Calculated properties

r²SCAN with HSE06 band edges gives a gold-for-silicon substitution in 4H-SiC (P63mc, #186) (site 2b, first shell 4 × C at 1.89 Å on average, in the dopant's best-case growth limit, with Au at 0 eV and Si at -0.59 eV versus their elemental reference phases) (remark: not checked against measurements) a formation energy with Fermi level at valence band top (charge +2) of 4.89 eV, a formation energy with Fermi level at valence band top (charge +1) of 5.20 eV, a formation energy with Fermi level at valence band top (charge 0) of 5.96 eV, a formation energy with Fermi level at valence band top (charge -1) of 7.71 eV, a formation energy with Fermi level at valence band top (charge -2) of 10.06 eV and a formation energy with Fermi level in mid gap of 5.96 eV.

r²SCAN+rVV10 with HSE06 band edges predicts that Au on In's site in zinc-blende InP (F-43m) (in the growth that favours it most, with chemical potentials relative to the elements of -0.04 eV for Au and -0.49 eV for In) (remark: the defect may not keep this charge in a larger cell; not checked against measurements) has a formation energy with Fermi level at valence band top (charge +2) of 2.37 eV.

r²SCAN with HSE06 band edges gives tungsten in an interstitial position in rutile GeO2 (at the chemical-potential limit giving the lowest formation energy, Δμ(W) = -1.15 eV (elemental reference)) (remark: a lower state may be missing; the guest may have taken a host atom's site; an unsure finite-size correction; not checked against measurements) a formation energy with Fermi level at valence band top (charge +6) of -5.57 eV and a formation energy with Fermi level at valence band top (charge +5) of -4.24 eV.

r²SCAN with HSE06 band edges predicts that platinum in an interstitial position in β-Ga2O3 (at the chemical-potential limit giving the lowest formation energy, Δμ(Pt) = 0 eV (elemental reference)) (remark: a lower state may be missing; an unsure finite-size correction; not checked against measurements) has a formation energy with Fermi level at valence band top (charge +4) of -3.34 eV and a formation energy with Fermi level at valence band top (charge +3) of -0.88 eV.

r²SCAN with HSE06 band edges predicts that fluorine in an interstitial position in α-Al2O3 (at the chemical-potential limit giving the lowest formation energy, Δμ(F) = -2.96 eV (elemental reference)) (remark: a lower state may be missing; an unsure finite-size correction; not checked against measurements) has a formation energy with Fermi level at valence band top (charge +3) of 1.39 eV.

r²SCAN with HSE06 band edges predicts that a cerium-for-hafnium substitution in polar orthorhombic HfO2 (Pca21, #29) (under the most favourable growth conditions for the dopant, Δμ_Ce = -5.24 eV and Δμ_Hf = -5.42 eV relative to the elemental phases) (remark: not checked against measurements) has a formation energy with Fermi level at valence band top (charge 0) of 0.77 eV, a formation energy with Fermi level at valence band top (charge -1) of 4.46 eV, a formation energy with Fermi level at valence band top (charge -2) of 10.16 eV and a formation energy with Fermi level in mid gap of 0.77 eV.

r²SCAN with HSE06 band edges predicts that Co on Ti's site in tetragonal PbTiO3 (P4mm) (in the growth that favours it most, with chemical potentials relative to the elements of -1.77 eV for Co and -8.05 eV for Ti) (remark: not checked against measurements) has a formation energy with Fermi level at valence band top (charge +1) of 1.41 eV, a formation energy with Fermi level at valence band top (charge 0) of 1.41 eV, a formation energy with Fermi level at valence band top (charge -1) of 1.77 eV, a formation energy with Fermi level at valence band top (charge -2) of 3.43 eV and a formation energy with Fermi level in mid gap of 0.25 eV.

r²SCAN with HSE06 band edges gives Ru on Ga's site in zinc-blende GaAs (F-43m) (in the growth that favours it most, with chemical potentials relative to the elements of -0.43 eV for Ru and -0.45 eV for Ga) (remark: not converged with the cell's size; not checked against measurements) a formation energy with Fermi level at valence band top (charge -1) of 3.50 eV.